First-principles data

Q: What does r2SCAN+U shifted to the HSE06 gap give for Mg2CrV3O8 [R-3]?
A: The direct absorption edge (α = 1 μm⁻¹) is 2.95 eV, the calculated E_onset − Eg is 0.18 eV, the direct absorption edge (α = 10 μm⁻¹) is 3.02 eV, the 589 nm absorption coefficient due to k-conserving transitions is 0.00 per μm and the maximum theoretical PV efficiency for a 0.5-micrometer-thick absorber (direct absorption only) is 4.9 %.